With DFT (PBEsol), we obtain for As1 Cs1 Sr1 (P4/nmm) a conduction-band effective mass of 0.22 m_0. Calculations on SrCa3TeS3 (Amm2) with r2SCAN meta-GGA (remark: doubtful) yield a conduction-band effective mass of 0.40 m_0. Calculations on Au1 Cl1 Rb2 (R-3m) with r2SCAN meta-GGA yield a conduction-band effective mass of 0.45 m_0. With mBJ, we obtain for K2CaZrS4 (P2/m) a conduction-band effective mass of 0.88 m_0. With DFT (PBEsol), we obtain for As1 Bi1 La6 O12 (R-3) a conduction-band effective mass of 1.76 m_0. Calculations on Hf1 Nb2 O10 W1 (P4mm) with mBEEF yield a conduction-band effective mass of 0.91 m_0. With SCAN, we obtain for La2Se2HF (P-6m2) a conduction-band effective mass of 0.42 m_0. With r2SCAN meta-GGA, we obtain for Mg1 Se6 Sr5 (C2/m) (remark: doubtful) a conduction-band effective mass of 0.41 m_0. With r2SCAN meta-GGA, we obtain for Rb2Ra2SO2 (C2/m) a conduction-band effective mass of 0.40 m_0. With DFT (PBEsol), we obtain for Al3 As2 Ga3 P4 (Pmm2) (remark: doubtful) a conduction-band effective mass of 0.34 m_0. Calculations on Br1 Cl3 K1 Rb1 Tl2 (Pm) with r2SCAN meta-GGA yield a conduction-band effective mass of 0.49 m_0. Calculations on Ge3 S2 Se1 (Cmcm) with r²SCAN+rVV10 (remark: doubtful: the gap is so narrow that the bands may be inverted) yield a conduction-band effective mass of 0.13 m_0. With r2SCAN meta-GGA, we obtain for Mg2CdZnTe4 (I-42m) a conduction-band effective mass of 0.16 m_0. Calculations on BaHSI (P63mc) with MS0 yield a conduction-band effective mass of 0.79 m_0. With BEEF-vdW, we obtain for ordered PtSe0.75S1.25 (Pm) (remark: doubtful: it relaxed to a cell whose proportions differ from the given one's by over 8%) a conduction-band effective mass of 0.38 m_0. With r2SCAN meta-GGA, we obtain for O6 Pb1 Sn1 Sr2 (Cm) a conduction-band effective mass of 0.38 m_0. With DFT-LDA, we obtain for ordered MgSe0.5Te0.5 (P4/mmm) a conduction-band effective mass of 0.23 m_0. Calculations on Bi1 Na2 Se2 Te2 Y1 (P2/m) with r2SCAN meta-GGA (remark: doubtful) yield a conduction-band effective mass of 0.23 m_0. Calculations on Al1 Ga2 N5 Sc2 (R3m) with BEEF-vdW yield a conduction-band effective mass of 0.37 m_0. Calculations on aluminum niobate (AlNbO4) (Pnc2) with DFT (PBEsol) (remark: doubtful) yield a conduction-band effective mass of 3.02 m_0. Calculations on Ca1 Cd1 Se7 Zn5 (R3m) with DFT-LDA yield a conduction-band effective mass of 0.09 m_0. Calculations on La2 N4 W1 (Fddd) with r²SCAN+D3(BJ) yield a conduction-band effective mass of 0.44 m_0. Calculations on Ca2 O6 Pb1 Sn1 (P21/c) with r2SCAN meta-GGA yield a conduction-band effective mass of 0.47 m_0. Calculations on Ca1 Cd2 Te4 Zn1 (I-4) with r2SCAN meta-GGA yield a conduction-band effective mass of 0.16 m_0. With vdW-DF-cx, we obtain for As1 Na1 Se2 (R-3m) a conduction-band effective mass of 0.14 m_0. With HSE06 hybrid DFT, we obtain for Cl6 Ga1 Lu1 Rb2 (R-3) a conduction-band effective mass of 0.80 m_0. With BLYP, we obtain for Ca3 O4 Zn1 (Pm) a conduction-band effective mass of 0.38 m_0. Calculations on Ag1 Al1 Ge1 Se4 (I-4) with r2SCAN meta-GGA yield a conduction-band effective mass of 0.22 m_0. With HSE06 hybrid DFT, we obtain for Ba2 Ga1 O6 Ta1 (Fm-3m) a conduction-band effective mass of 1.09 m_0. With TASK, we obtain for Be1 I4 Zn1 (I222) a conduction-band effective mass of 0.95 m_0. With DFT (PBEsol), we obtain for HfPb2GeO8 (Cmm2) (remark: doubtful: the gap is so narrow that the bands may be inverted) a conduction-band effective mass of 0.17 m_0. Calculations on Ni1 S3 Si1 (C2/m) with HSE06 hybrid DFT yield a conduction-band effective mass of 0.70 m_0.